Calculated properties

According to r²SCAN, Ta4Mo2RuCo (R-3m) has a D(E) averaged from about 0.4 eV below to about 0.4 eV above E_F of 0.402 states/eV per atom, a spin polarization near the Fermi level of 26.95 % and a largest local spin magnetic moment μ_spin of 1.528 Bohr magnetons.
According to mBEEF, neutral Kr at an interstitial site (Kr(i)) in RbAu3Si (R3) (35-site supercell, all Δμ = 0 relative to the elemental phases) (remark: doubtful: it includes the strain energy of another functional's geometry) has an E_form of 3.33 eV.